Computed values

Compound	Space group	Case	Method	Result
trigonal CrTi₂SiC₄	P3m1, trigonal	in the WTi₂SiC₄ lattice	WC	N(E) within ~0.2 eV of E$_F$ 0.158 states/eV per atom; spin polarization near the Fermi level 68.75 %; largest atomic spin magnetic moment 1.957 μ_B
tetragonal AlGaPd$_2$Co$_2$Ti$_2$	P$\bar{4}$m2	in the unit cell of Mn$_2$Co$_2$Pd$_2$GaAl	DFT-HSE06	N(E) within ~0.2 eV of E$_F$ 0.194 states/eV per atom; spin polarization near the Fermi level 63.31 %; largest atomic spin magnetic moment 1.863 μ_B
orthorhombic Cu$_5$W	Amm2	(100) in-plane biaxial strain of -4.5%, no out-of-plane cell relaxation	DFT-r2SCAN	N(E) within ~0.2 eV of E$_F$ 0.469 states/eV per atom; strain energy per atom 83.89 meV per atom; avg. in-plane stress (+ = tension) -26.90 GPa
tetragonal Mo$_5$V$_3$	P4/mmm	-	DFT-PBEsol	N(E) within ~0.2 eV of E$_F$ 0.580 states/eV per atom